Calculated properties

With rVV10, we obtain for arsenic at the selenium position (As_{Se}) (site 2 of 3) in TiMoSe3Te (P3m1, no. 156) (1 in every 12 substituted) a substitution energy of 1.18 eV.

With r²SCAN+rVV10, we obtain for cobalt at the palladium position (Co_{Pd}) (site 1 of 4) in Pd13Al9 (P-3m1, no. 164) (1 in every 26 substituted) a substitution energy of 0.96 eV.

Calculations on Ti substituting for Sc in Sc2Zr3N4 (P-3m1) (1 in 8) with MACE-MPA-0 (machine-learned potential) yield a substitution energy of 0.67 eV.

Calculations on selenium at the silicon position (Se_{Si}) (site 2 of 2) in α-strontium metasilicate (1 in every 6 substituted) with PBEsol yield a substitution energy of 7.69 eV.

With PBEsol, we obtain for tin at the arsenic position (Sn_{As}) in La2Ir4AsP3 (P-4m2, no. 115) (1 in every 4 substituted) a substitution energy of 1.49 eV.

Calculations on nickel at the gallium position (Ni_{Ga}) (site 1 of 3) in Ga7Te10 (R32, no. 155) (1 in every 14 substituted) with HSE06 yield a substitution energy of 2.05 eV.

Calculations on titanium at the scandium position (Ti_{Sc}) (8-fold site) in Sc4PtZn2Ga (R-3m, no. 166) (1 in every 16 substituted) with r²SCAN+SOC (remark: doubtful: it includes the strain energy of another functional's geometry) yield a substitution energy of 0.68 eV.

Calculations on chlorine at the tellurium position (Cl_{Te}) in kotulskite (palladium monotelluride) (P63/mmc, no. 194) (1 in every 16 substituted) with PET-MAD-S 1.6 (machine-learned potential) yield a substitution energy of -0.11 eV.

With PET-OMat-S (machine-learned potential), we obtain for chlorine at the selenium position (Cl_{Se}) in In2TeSe (R-3m, no. 166) (1 in every 7 substituted) a substitution energy of -0.63 eV.

Calculations on yttrium at the vanadium position (Y_{V}) in CsCl-type VRu (1 in every 16 substituted) with PBEsol yield a substitution energy of 0.80 eV.

With r2SCAN, we obtain for zinc at the aluminum position (Zn_{Al}) (site 2 of 2) in MnFeAl2 (I-4m2, no. 119) (1 in every 18 substituted) a substitution energy of 0.52 eV.

With HSE06, we obtain for indium at the tin position (In_{Sn}) in Cs2SnHgBr6 (Fm-3m, no. 225) (1 in every 4 substituted) (remark: doubtful) a substitution energy of -0.31 eV.